Simulation summary

A neutral O interstitial in Fe2Co2PtNi3 [Pmm2] (32-atom cell) was studied in r2SCAN, where its density of states within about 0.4 eV of the Fermi level equals 0.610 states/eV per atom, its spin polarisation near the Fermi level equals -59.06 %, its net spin moment of the cell equals 49.63 μB and its largest spin moment on one atom equals 3.234 μB.
Within r2SCAN, HfTi2In [P4/mmm] is found to have a density of states within about 0.4 eV of the Fermi level of 1.107 states/eV per atom.
A Pb atom occupying a Sn lattice site (site 3 of 8) in ordered Sn$_{0.5}$Ge$_{0.4375}$Si$_{0.0625}$ [P1, triclinic] (1-in-16 replacement) was studied in vdW-DF-cx, where its density of states within about 0.4 eV of the Fermi level equals 0.143 states/eV per atom.
SrSn$_{4}$ [C2/c, monoclinic] was studied in mBEEF, where its density of states within about 0.4 eV of the Fermi level equals 0.465 states/eV per atom.
Within r2SCAN, Sr$_{2}$PbGe$_{2}$ [Cmmm, orthorhombic] is found to have a density of states within about 0.4 eV of the Fermi level of 0.352 states/eV per atom.
Within r2SCAN+rVV10+SOC, HfSeTe [Pm] is found to have a density of states within about 0.4 eV of the Fermi level of 0.150 states/eV per atom.
Within PBEsol, a Fe atom occupying a Pd lattice site in Pd$_{3}$In [Pm-3m, cubic] (1-in-24 replacement) is found to have a density of states within about 0.4 eV of the Fermi level of 0.688 states/eV per atom, a spin polarisation near the Fermi level of -14.70 %, a net spin moment of the cell of 4.662 μB and a largest spin moment on one atom of 3.306 μB.
Within HSE06, neutral antisite Mg on the Ge sublattice in BaMg$_{4}$GeSi$_{2}$ [P4/mmm, tetragonal] (32-atom simulation cell) is found to have a density of states within about 0.4 eV of the Fermi level of 0.189 states/eV per atom.
Within r2SCAN+SOC, a Pd atom occupying an Al lattice site in A15 Mo$_{3}$Al [Pm-3n, cubic] (1-in-8 replacement) is found to have a density of states within about 0.4 eV of the Fermi level of 0.486 states/eV per atom.
Within MN15-L, As substituting for Ge (site 1 of 3) in Ba2Mg3AlGe4 [P-4m2] (25% As) is found to have a density of states within about 0.4 eV of the Fermi level of 0.211 states/eV per atom.
Within GAM, Si substituting for Al (site 3 of 3) in Ca2Pd3Al4Ge [P-4m2] (5% Si) is found to have a density of states within about 0.4 eV of the Fermi level of 0.455 states/eV per atom.
Within N12, PtGaSi [F-43m, cubic] is found to have a density of states within about 0.4 eV of the Fermi level of 0.321 states/eV per atom.
Within SG4, Y2ZnAl [Fm-3m] is found to have a density of states within about 0.4 eV of the Fermi level of 0.652 states/eV per atom.
Within PBEsol, an Ir atom occupying a Rh lattice site (site 1 of 5) in Rh$_{12}$CoNi$_{3}$ [P4/mmm, tetragonal] (doped with 8.33% iridium) is found to have a density of states within about 0.4 eV of the Fermi level of 1.454 states/eV per atom, a spin polarisation near the Fermi level of -0.34 % and a largest spin moment on one atom of 1.546 μB.
Within HSE06, a neutral Ga self-interstitial in TiGa [P-1, triclinic] (32-atom simulation cell) is found to have a density of states within about 0.4 eV of the Fermi level of 0.498 states/eV per atom.
Within HSE06, a Sn atom occupying a P lattice site in ordered InP$_{0.5}$Sb$_{0.5}$ [P3m1, trigonal] (1-in-9 replacement) is found to have a density of states within about 0.4 eV of the Fermi level of 0.147 states/eV per atom.
Within r2SCAN, an Ag atom occupying a Cu lattice site in Rh$_{3}$Cu [I4/mmm, tetragonal] (doped with 25% silver) is found to have a density of states within about 0.4 eV of the Fermi level of 1.437 states/eV per atom.
Ru$_{2}$CoNi$_{2}$Al$_{5}$ [P4mm, tetragonal] was studied in r2SCAN, where its density of states within about 0.4 eV of the Fermi level equals 0.398 states/eV per atom.
Within PBEsol, Y2FeIr4P3 [C222] is found to have a density of states within about 0.4 eV of the Fermi level of 0.381 states/eV per atom, a spin polarisation near the Fermi level of 7.62 % and a largest spin moment on one atom of 2.229 μB.
Within PBEsol, a neutral Ge-site vacancy in Ni$_{4}$Ga$_{3}$Ge [R3, rhombohedral] (32-atom simulation cell) is found to have a density of states within about 0.4 eV of the Fermi level of 0.413 states/eV per atom.
A Ta atom occupying a Hf lattice site in HfTe$_{2}$ [P-3m1, trigonal] (25% Ta-doped, under -2.4% (0001) epitaxial strain) was studied in r2SCAN+rVV10, where its density of states within about 0.4 eV of the Fermi level equals 0.343 states/eV per atom.
A Zn atom occupying a Fe lattice site (site 2 of 2) in Fe$_{4}$Ir$_{7}$Ni [P-3m1, trigonal] (doped with 25% zinc) was studied in r2SCAN, where its density of states within about 0.4 eV of the Fermi level equals 0.873 states/eV per atom, its spin polarisation near the Fermi level equals -14.20 %, its net spin moment of the cell equals 11.05 μB and its largest spin moment on one atom equals 3.137 μB.
Within r2SCAN, a neutral Pd-on-Sn antisite in FePd9Sn2 [P4/mmm] (24-atom cell) is found to have a density of states within about 0.4 eV of the Fermi level of 0.688 states/eV per atom, a spin polarisation near the Fermi level of -15.05 %, a net spin moment of the cell of 9.275 μB and a largest spin moment on one atom of 3.632 μB.
A N atom occupying a B lattice site in Cr$_{2}$NiB$_{2}$ [P4/mbm, tetragonal] (1-in-16 replacement) was studied in r2SCAN, where its density of states within about 0.4 eV of the Fermi level equals 0.712 states/eV per atom.